Task: estimate the hybrid DFT (HSE06) result for a (1 0 0)-oriented surface of AuNa₃O₂ in P4₂/mnm (thickness t = 14.5 Å).
Answer: ionization potential 4.4 eV

Task: estimate the r2SCAN+D3(BJ) result for a neutral vacant Se site (VSe) (site 3 of 3) in Pt₃TeS₂Se₃ in P3m1 (36-atom supercell).
Answer: mean outward shift of the defect site's first shell of neighbours 0.019 Å and largest shift of a host atom 0.088 Å

Q: What does hybrid DFT (HSE06) give for a (0 1 0)-oriented surface of IrBa₃O₆ in C2/m (thickness t = 6.0 Å) (remark: not the ground state)?
A: The ionization potential is 4.4 eV.

Q: What does DFT (r2SCAN) give for In substituting for Ga in NiGaSn in F-43m (1 in 8)?
A: The lattice constant a is 5.946 Å, the mean distance from the doped site to its 4 nearest neighbours is 2.629 Å and the change in volume per atom is 1.788 %.

Task: estimate the DFT (PBEsol) result for a (1 0 0)-oriented surface of RbO₂F₂ in C2/m (thickness t = 13.3 Å).
Answer: work function 5.9 eV

Q: What does DFT (PBEsol) give for the (110) surface of Ru3Ir2NiAl2 in P4/mmm (3.9 Å film)?
A: The density of states within about 0.2 eV of the Fermi level is 1.603 states/eV per atom.

Q: What does DFT (PBEsol) give for a (0 1 0)-oriented surface of TiHfSi in Pnma (thickness t = 5.5 Å)?
A: The work function is 3.6 eV.

Task: estimate the rVV10 result for a Pb-on-Tl substitution (PbTl) in ZrTl₂Br₆ in R3̄ (1 out of 8).
Answer: net spin moment of the cell 1 μB and largest spin moment on one atom 0.179 μB

Q: What does LAK give for a Pd-on-Ag substitution (PdAg) in AgCa₂Si₃ in Fmmm (1 out of 4)?
A: The density of states within about 0.4 eV of the Fermi level is 0.205 states/eV per atom.

Q: What does r2SCAN+D3(BJ) give for a Bi-on-Ta substitution (Bi_Ta) in VWTa₂S₈ in P6̄m2 (1 out of 6)?
A: The substitution energy is 5.5 eV.

Q: What does hybrid DFT (HSE06) give for a (0 1 0)-oriented surface of CoZrSi in P2₁/m (thickness t = 7.5 Å)?
A: The computed band gap is 0.0 eV.

Task: estimate the DFT (PBEsol) result for ScGeTaO₆ in P4₂nm.
Answer: elastic Debye temperature 600.2 K